Calculations on orthorhombic TiZrGeSi₃ in C222 with PBEsol yield a formation energy from the elements of -0.61 eV per atom.

With PBE+D3, we obtain for a film with its surfaces parallel to the (101̄0) planes of zinc telluride (ZnTe) (about 11 Å thick, with S for the outermost Te) an electron affinity of 4.28 eV.

Calculations on monoclinic ZrSnS₂Se₂ in P2/m with PBE+D3(BJ) (remark: doubtful) yield a DOS within ~0.4 eV of E_F of 0.175 states/eV per atom.

With r2SCAN+rVV10, we obtain for a sheet of MnP2SnS6 in C2 (1 layer) a CBM effective mass of 1.27 mₑ.

With HSE06@PBE, we obtain for tellurium incorporated on the chlorine sublattice in orthorhombic calcium chloride in Pnnm (1 in 16) a computed maximum gap around the Fermi energy of 3.257 eV, a computed occupied-unoccupied gap of 1.707 eV, a total spin moment per cell of 1 μ_B and a highest spin moment of any atom of 0.362 μ_B. In the lab, undoped CaCl2 (Pnnm) shows a band gap of 10.5 eV (single crystal, XPS and quantum yield).

With PBEsol, we obtain for the (110) face of tetragonal hafnium silicate (HfSiO₄) in I4₁/amd (11.6 Å film) an electron affinity of 3.32 eV.

Calculations on the (10-10) surface of CaHgSb in P-62m (13.8 Å film) with PBEsol yield an E_surf of 0.36 J m-2.

Calculations on cubic Ba₄S₃O in Pm3̄m with PBE (remark: doubtful: it includes the strain energy of another functional's geometry) yield a ΔH_mix relative to BaO (Fm3̄m) and BaS (Fm3̄m) of 128.4 meV/atom.